Simulation summary

gaseous GeCl2(OMe)⁺, singlet, cation of: dichloro(methoxo)germanium | ωB97X-D3(BJ) | zero-point energy: 1.247 eV | lowest harmonic wavenumber: 73 cm-1 | highest harmonic wavenumber: 3212 cm-1
gaseous COCl2⁻, doublet, anion of: carbonyl chloride | ωB97X-D3(BJ) | zero-point energy: 0.206 eV
gaseous GeH4⁺, doublet, rearranged, cation of: germane | ωB97X-D3(BJ) | zero-point energy: 0.749 eV | lowest harmonic wavenumber: 219 cm-1 | highest harmonic wavenumber: 3949 cm-1
gaseous Ru(NMe2)3, name: tris(dimethylamido)ruthenium | ωB97X-D3(BJ) | zero-point energy: 6.705 eV
gaseous MoCpCl(CO)2, name: dicarbonylchloro(cyclopentadienyl)molybdenum | ωB97X-D3(BJ) (remark: a ground state's spin is unsure) | zero-point energy: 2.821 eV
gaseous TeCl(NH2)⁻, doublet, anion of: amidochlorotellurium | ωB97X-D3(BJ) | zero-point energy: 0.688 eV | lowest harmonic wavenumber: 60 cm-1 | highest harmonic wavenumber: 3645 cm-1
gaseous NiF⁺, triplet, cation of: nickel monofluoride | ωB97X-D3(BJ) | zero-point energy: 0.048 eV | harmonic wavenumber: 766 cm-1
gaseous RhCp(CO)(PMe3)⁻, doublet, anion of: carbonyl(cyclopentadienyl)(trimethylphosphine)rhodium | ωB97X-D3(BJ) (remark: the ion is at best metastable) | zero-point energy: 5.555 eV
gaseous TiF2(NH3)⁺, doublet, cation of: amminedifluorotitanium | ωB97X-D3(BJ) | zero-point energy: 1.180 eV | lowest harmonic wavenumber: 93 cm-1 | highest harmonic wavenumber: 3537 cm-1
gaseous Sn(GeH3)Cl3⁻, doublet, anion of: trichloro(germyl)tin | ωB97X-D3(BJ) | zero-point energy: 0.701 eV | lowest harmonic wavenumber: 40 cm-1 | highest harmonic wavenumber: 2139 cm-1
gaseous Ag(allyl)⁻, doublet, anion of: (allyl)silver | ωB97X-D3(BJ) | zero-point energy: 1.843 eV
gaseous SiMe2(OMe)2⁺, doublet, cation of: dimethoxydimethylsilane | ωB97X-D3(BJ) | zero-point energy: 4.302 eV
gaseous Si(nBu)Cl3, name: butyltrichlorosilane | ωB97X-D3(BJ) | zero-point energy: 3.525 eV
gaseous Co(SiH3)(CO)4⁺, doublet, cation of: tetracarbonyl(silyl)cobalt | ωB97X-D3(BJ) | zero-point energy: 1.599 eV
gaseous WS2⁺, doublet, cation of: tungsten disulfide | ωB97X-D3(BJ) | zero-point energy: 0.090 eV
gaseous Sn(O)Me⁻, singlet, anion of: methyloxotin | ωB97X-D3(BJ) | zero-point energy: 0.982 eV | lowest harmonic wavenumber: 75 cm-1 | highest harmonic wavenumber: 3116 cm-1